Calculated properties

a free-standing (100) film of 4 cation layers cut from antipolar orthorhombic (Pbca) ZrO2, indexed on a 10.1 × 5.3 × 5.1 Å cell, bare / r2SCAN+rVV10 (remark: not checked against measurements) / magnitude of the lateral cation–anion polar displacement at the film's mid-thickness: 0.022 Å / magnitude of the out-of-plane cation–anion polar displacement at the film center: 0.000 Å
near-interface N dangling bond back-bonded to three Ga atoms in Al2O3/GaN(0001), 1.1 Å into the GaN from interface 2, the N face, (000-1), of GaN against Al2O3, total charge +1, reaction: among the atoms of N-H + H on an anion, a step that breaks N-H, Al-O, Al-O, Al-O and O-H and forms N-H, Al-O, O-Al, Al-O and O-H / HISS (remark: one path at one site in one model; not checked against measurements) / ΔE_rxn: -0.27 eV
β-Si3N4(0001) with 6.0 NH2 and 6.0 NH per nm², after adsorbing 4.0 HF per nm², removal of one surface atom as NH3(g), 1.50 nm² cell / RPBE//r2SCAN+rVV10 (remark: not checked against measurements; an upper bound) / removal energy of the most easily removed site found, with surface species providing any ligands: 0.16 eV
amorphous 2:3:1 indium-gallium-zinc oxide, O atom (bonded to 2 In, 1 Ga and 1 Zn; 3.21 Å from the defect) at an O vacancy holding one H (charge -1; as H on metal; the missing O was bonded to 1 In and 2 Ga; nearest metals Ga at 2.0 Å, In at 2.1 Å, Ga at 2.2 Å, Ga at 2.6 Å and Ga at 3.4 Å) / DFT (r2SCAN) (remark: not checked against measurements; a learned potential made the glass; it may ionize in a larger cell; metals trap two of the electrons, and in HSE06 such forms are almost never as stable as charge +1; without the cell's charged background, about 0.2 eV higher per unit of positive charge; with the core hole its sign may differ) / ΔE_B(O 1s, initial state) with respect to the pristine-film O average: 0.30 eV / initial-state chemical shift of the O 1s XPS binding energy from the same atom's defect-free value: -0.25 eV
amorphous In-Zn oxide (In:Zn = 2:1), In atom (neighbours O at 2.10, 2.14, 2.18, 2.30 and 2.50 Å; H at 1.83 Å; nearest metal In at 3.17 Å; 1.83 Å from the defect) at an O vacancy holding two H (charge +2; as one H on metal and a hydroxyl; the missing O was bonded to 4 In; nearest metals In at 2.1 Å, In at 2.2 Å, In at 2.7 Å, In at 3.1 Å and In at 3.5 Å) / r2SCAN ΔSCF (remark: not checked against measurements; a learned potential made the glass; without the cell's charged background, about 0.2 eV higher per unit of positive charge) / In 3d XPS binding energy shift vs. the mean over In atoms in the defect-free film: 0.03 eV
wurtzite ZnO (space group P63mc), Mg on Zn's site / DFT (r2SCAN) / Q_Bader(Mg), q = 0: 1.74 e
amorphous 1:3:2 indium-gallium-zinc oxide, In atom (bonded to 5 O at 2.08 to 2.26 Å), sample 1, generated by quenching, no defect introduced / r2SCAN with semicore states (remark: such values missed their lab check, which had only other elements; a learned potential made the glass) / quadrupole coupling constant C_Q of ¹¹⁵In: -306 MHz
Mo(110), with half a layer of O in threefold hollows (2×1) / RPBE / E_vac − E_F: 5.03 eV
α-quartz SiO2 (space group P3221), Hf on Si's site next to interstitial H, net spin 0 μB at charge +1 and 1 μB at charge 0 / DFT (r2SCAN) (remark: one charge is never the lowest (negative U); such values missed their lab check) / reorganization energy in charge state +1, from the optimized geometry of charge state 0: 2.00 eV / S (q = +1, from the q = 0 geometry): 68 / accepting-mode phonon energy ħΩ for charge state +1, along the +1/0 configuration coordinate: 26 meV / reorganization energy in charge state 0, from the optimized geometry of charge state +1: 1.49 eV / S (q = 0, from the q = +1 geometry): 47 / accepting-mode phonon energy ħΩ for charge state 0, along the +1/0 configuration coordinate: 26 meV
reaction [Ba(HO2)(H2O)8]⁺ ⇌ [Ba(HO2)(OH)(H2O)5] + 2 H2O + H⁺ in aqueous solution, ligand, in any protonation state: peroxide / r2SCAN-D4/SMD//B3LYP-D4 with 12 explicit outer waters (remark: the same calculation in ωB97M-V/SMD missed its lab check; the method's mean absolute error on like measurements is 2.6 log units) / acid ionization constant (pK_a) at 25 °C: 16.7
fragmentation of surface-bound SiH3SiH2 into SiH3 and SiH2 adsorbates on ZrSi2(021) (Si as the terminating layer, unit cell edges c < a < b) / harmonic transition-state theory on optB88-vdW//rev-vdW-DF2 (remark: the same calculation in rev-vdW-DF2 missed its lab check on barriers) / log10 of the forward rate constant in s⁻¹ at 200 °C: 7.3 / log10 of the forward rate constant in s⁻¹ at 300 °C: 8.3 / log10 of the forward rate constant in s⁻¹ at 400 °C: 9.0 / log10 of the reverse rate coefficient in s⁻¹ per surface site at 300 °C, for unit coverages of the reacting species: 2.6
amorphous SiBCN with 8% H (modelled as Si28B24N54C8H10), reaction Si-C + H2 → Si-H + H-C of one molecule with one Si-C bond, lowest found in a search over such bonds / r2SCAN on r2SCAN+rVV10 geometries (remark: the same calculation in r2SCAN+rVV10 missed its lab check on reaction energies; the glass is a bond-switching model; this glass's gap and easiest reactions may be those of defects; the attacked bond doesn't fully break) / overall reaction energy from the free gas molecule and guest-free glass to the product (negative if downhill): -1.93 eV
the gas-phase dissociative electron attachment e⁻ + NF2Cl → NF2 + Cl⁻ / ωB97M-V//ωB97X-D3(BJ) (remark: not checked against measurements) / thermochemical onset at 0 K: -2.09 eV
the C40 VSi2(0001) / 7 Cl atoms per nm² / C40 VSi2(0001) junction, listed from the bottom up, close-packed rows parallel / RPBE (remark: the same calculation in r2SCAN missed its lab check; an idealized interface; a small or negative work is unsure) / minimum work of separation: 0.04 J m⁻²
pair of neutral Sn and Bi atoms in vacuum, lowest-energy spin-unrestricted solution found / scalar-relativistic r2SCAN / difference between the numbers of majority- and minority-spin electrons at 0.4 Å: 3 / difference between the numbers of majority- and minority-spin electrons at 0.45 Å: 3 / difference between the numbers of majority- and minority-spin electrons at 0.5 Å: 1 / difference between the numbers of majority- and minority-spin electrons at 0.6 Å: 3 / difference between the numbers of majority- and minority-spin electrons at 0.7 Å: 3 / difference between the numbers of majority- and minority-spin electrons at 0.8 Å: 3
product complex for the gas-phase ligand-exchange reaction NbF5 + SiH(CH3)3 → NbHF4 + SiF(CH3)3, multiplicity = 1 / ωB97X-D3(BJ) / distance between the Nb and F atoms whose bond is broken in the reaction: 2.34 Å / Mayer bond index of the Nb-F bond that the reaction cleaves: 0.18 / distance between the Si and H atoms whose bond is broken in the reaction: 3.92 Å / Mayer bond index of the Si-H bond that the reaction cleaves: 0.00 / Nb–H distance (bond formed in the reaction): 1.73 Å / Mayer bond order of the Nb–H bond formed in the reaction: 0.96